First-principles data

According to rev-vdW-DF2, one nitrogen atom incorporated on the zirconium sublattice of ZrSi2 at 1.1 Å below the silicon-terminated (021) face (cell axes ordered c < a < b, N displaced from the lattice site after relaxation) (remark: metastable, as a structure with a displaced host atom lies lower) has a shortest N–Zr distance of 2.20 Å.